the gas-phase dissociation GeF4(PMe3)⁺ (in loosely held pieces) → GeF4⁺ + PMe3 | ωB97M-V//ωB97X-D3(BJ) (remark: not checked against measurements) | reaction energy for dissociation at 0 K 7.06 eV
wurtzite zinc(II) oxide [P6₃mc], Mn-for-Zn substitution, charge +1, spin 2, about Cs symmetry, nucleus: Mn with 4 O at 1.88 to 1.94 Å, part of the defect and with the most spin | PBEsol on HSE06 geometries (remark: not checked against measurements) | nuclear quadrupole coupling constant of ⁵⁵Mn -41.1 MHz
quartz (silicon dioxide) [P3₂21], complex formed by a Sn-for-Si substitution and an O self-interstitial, charge 0, atom: O with 1 O at 1.52 Å and 1 Sn at 1.97 Å, part of the defect | PBEsol ΔSCF on r²SCAN geometries (remark: such values missed their lab check; less sure, as charge may have moved towards the hole) | E_B(O 1s) − E_B(O 1s, perfect crystal) 0.41 eV
pair of neutral Zr and Ta atoms in vacuum, lowest electronic state found, head-on collision, by centre-of-mass energy | scalar-relativistic PBE0 (remark: not checked against measurements; lacks spin-orbit coupling, which matters here) | classical turning point at 1 eV 1.753 Å | classical turning point at 3 eV 1.696 Å | classical turning point at 10 eV 1.572 Å | classical turning point at 30 eV 1.395 Å | classical turning point at 100 eV 1.159 Å
interstitial H near the interface of amorphous HfO2 on amorphous InGaZn4O7, 2.7 Å into the amorphous HfO2 from interface 1, bonded to 1 O at charge +1, bonded to 1 Ga + 1 Zn at charge -1 | HISS (remark: one site in one model; its depth differs with its charge; the same calculation in HSE06 missed its lab check) | Hubbard U of the defect level, U_eff, with q = 0 as the middle charge state -4.53 eV
amorphous InGaZnO4 (cooled at 270 K/ps), O atom (bonded to 1 In, 1 Ga and 1 Zn; 3.60 Å from the defect) at an O vacancy (charge 0; the missing O was bonded to 2 In and 1 Zn; nearest metals Zn at 1.7 Å, In at 1.8 Å, In at 2.3 Å, Ga at 3.2 Å and Ga at 3.2 Å) | LAK on r²SCAN geometries (remark: such values missed their lab check; a learned potential made the glass) | C_Q(¹⁷O) 4.76 MHz
bond cleavage in Ta(NH₂)Cl* yielding Ta(NH₂)* + Cl* on ε-TaN(101̄1) terminated by N atoms | RPBE//rev-vdW-DF2 (remark: this method puts whole depositions too far uphill) | ΔE_r (each adsorbed species calculated separately) 0.46 eV
RuAl [Pm-3m], slip by [001] on (110) | RPBE on r²SCAN geometries (remark: not checked against measurements; the true top may lie between two points) | unstable stacking energy, atoms relaxed laterally as well as along the fault normal 914 mJ/m²
the reaction SiCl4* → SiCl3* + Cl* on Si-terminated IrSi(011) (axes b < a < c) | harmonic transition-state theory on rev-vdW-DF2 (remark: this method missed its lab check on barriers) | 200 °C forward rate constant, log10(k/s⁻¹) 4.2 | 300 °C forward rate constant, log10(k/s⁻¹) 5.7 | 400 °C forward rate constant, log10(k/s⁻¹) 6.7 | log10 k_b (s⁻¹ per site, unit coverages) at 300 °C -9.1 | log10 of the reaction probability per gas-surface collision at 300 °C -6.6
reaction GeF(OH)₃(g) + e⁻ → GeF(OH)₂(g) + OH⁺(g) + 2e⁻ | ωB97M-V//ωB97X-D3(BJ) (remark: not checked against measurements) | E_th (thermochemical, 0 K) 17.36 eV
free-standing (110) slab of tetragonal (P42/nmc) HfO₂ with 4 cation layers, indexed on a 3.6 × 3.6 × 5.2 Å cell, with 2 × (O replaced by 2 F) on each face per 26 Å² cell | HSE06 on r²SCAN+rVV10 geometries (remark: not checked against measurements) | relative energy of the parent bulk polymorph, referenced to bulk monoclinic P21/c 154.7 meV per cation
W(110) (clean surface), MoF6 adsorbed on a full inhibitor layer of acetic acid (bound by AcOH → C2H3O2* + ½ H2; 7.4 per nm²), less one molecule per cell,, 1.48 nm² cell, gas at 10 Pa | transition-state theory on optB88-vdW//r²SCAN+rVV10 (remark: not checked against measurements; each molecule is taken to wait as the bound ion; the adsorbed precursor is ionized, so this holds only at about one per cell; with estimated vibrations) | log10 of the equilibrium site occupancy (fraction of sites) by the intact molecule at 400 °C, neglecting reactions 0.0
parallel bilayer of MgCl2 on H-MoTe2 sliding from AbA BcA to AbA CaB stacking, sites lettered from the bottom, anions in capitals, strained to a common lattice | rev-vdW-DF2 (remark: not checked against measurements; sensitive to the choice of valence shells) | interlayer binding energy (in AbA BcA stacking) 15.14 meV/Å² | sliding barrier (out of AbA BcA stacking) 13.57 meV per unit cell | sliding barrier per area (out of AbA BcA stacking) 1.237 meV/Å² | interlayer slip barrier from AbA CaB stacking 5.52 meV per unit cell | peak interlayer shear stress (out of AbA BcA stacking) 267 MPa
4H-silicon carbide [P6₃mc], Ti interstitial, 4H polytype, charge +1, spin 3/2, about C3v symmetry, nucleus: Si with 4 C at 1.86 to 1.97 Å and 1 Ti at 2.47 Å, 2.47 Å from the atom with the most spin, mean of 3 alike | DD-PBE0 on HSE06 geometries | spin density integrated over the atom's Voronoi cell 0.075 electrons
polar orthorhombic (Pca21) HfO2 with Al on 12.5% of the cation sites and compensating vacancies on 3.12% of the O sites, stress-free, one quasi-random Hf28Al4O62 cell, single domain, axis 1 the long one and 3 along the polarization as counted from fluorite | hybrid DFT (HSE06) (remark: not checked against measurements; a more distorted form of the stress-free polar phase is lower) | elastic stiffness constant C44 85 GPa | elastic stiffness constant C55 28 GPa | elastic stiffness constant C66 85 GPa
bulk ZrF₄ crystal [C2/c], etch reaction ZrF4(s) + 3 HBr(g) → ZrFBr3(g) + 3 HF(g) | RPBE//r²SCAN+rVV10 (remark: only r2SCAN+rVV10 has a lab check's verdict) | ΔE_rxn per atom removed (overall reaction) 1.08 eV